When Hf$_2$SnBa$_3$O$_9$ (P4/mmm) is calculated with r²SCAN, the electron effective mass is 0.45 m_e.
When ordered Mg$_{0.2}$Zn$_{0.8}$O (P3m1) (+3% axial strain in the [1$\bar{1}$00] direction) is calculated with GGA-PBEsol, the electron effective mass is 0.19 m_e.
When ordered Mg$_{0.5}$Cd$_{0.25}$Zn$_{0.25}$O (Pm) ([001]–[010] shear strain: +1.12%) is calculated with r²SCAN, the electron effective mass is 0.26 m_e.
We ran GFN1-xTB (tight binding) on HfSi$_7$C$_8$ (R3m) (remark: doubtful) and found that its electron effective mass is 3.62 m_e.
When CuNa$_2$LiS$_2$ (P$\bar{6}$m2) is calculated with GGA-PBEsol, the electron effective mass is 0.14 m_e.
When alumotantite (TaAlO$_4$) (-1% biaxial strain parallel to (100)) is calculated with GGA-PBE, the electron effective mass is 0.91 m_e.
We ran r²SCAN on cubic perovskite MnTlF$_3$ (+2.25% axial strain in the [001] direction) and found that its electron effective mass is 0.47 m_e.
When TaSbO$_5$ (I4mm) is calculated with LDA+U, the electron effective mass is 0.89 m_e.
When CdCl$_2$ (R$\bar{3}$m) (+3% biaxial strain parallel to (0001)) is calculated with revPBE+D3(BJ), the electron effective mass is 0.37 m_e.
We ran revPBE on MnHgF$_4$ (P$\bar{4}$3m) (remark: doubtful: the gap is so narrow that the bands may be inverted) and found that its electron effective mass is 0.26 m_e.
We ran PBEsol+U on ordered BaTi$_{0.5}$Zr$_{0.5}$O$_3$ (P4/mmm) (+2% axial strain in the [100] direction) and found that its electron effective mass is 0.63 m_e.
When Mg4ZrN4 (P-43m) is calculated with optB88-vdW, the electron effective mass is 0.36 m_e.
We ran r²SCAN on B1 BaSe (+3.6% axial strain in the [111] direction) and found that its electron effective mass is 0.42 m_e.
We ran GGA-PBE on Ba2TiSnO6 (P4mm) (-0.5% biaxial strain in the (001) plane) and found that its electron effective mass is 0.53 m_e.
We ran GGA-PBEsol on ordered GaP$_{0.2}$As$_{0.8}$ (R3m) (+0.5% biaxial strain parallel to (0001)) and found that its electron effective mass is 0.04 m_e.
We ran GGA-PBEsol on TiSiO4 (C2) (+2% biaxial strain in the (001) plane) (remark: doubtful) and found that its electron effective mass is 7.10 m_e.
We ran r²SCAN on GaAlAs2 (P3m1) and found that its electron effective mass is 0.16 m_e.
When SnTi$_2$SrO$_6$ (P4/mmm) is calculated with GGA-PBEsol (remark: doubtful), the electron effective mass is 0.59 m_e.
When HgK$_2$F$_2$Cl$_2$ (I4/mmm) is calculated with vdW-DF2, the electron effective mass is 0.61 m_e.
We ran GGA-PBE on NbInO$_4$ (P2/c) ([001]–[010] shear strain: +1.8%) and found that its electron effective mass is 1.14 m_e.
When LaYGa2O6 (R32) (at 10 GPa) is calculated with GGA-PBE, the electron effective mass is 0.53 m_e.
When Ga2AlPAs2 (Imm2) is calculated with GGA-PBEsol, the electron effective mass is 0.09 m_e.
When AlGaInAs$_3$ (Cm) is calculated with PBE+D3, the electron effective mass is 0.03 m_e.
When Sn$_2$LaKO$_6$ (P4/mmm) is calculated with DFT-LDA, the electron effective mass is 0.23 m_e.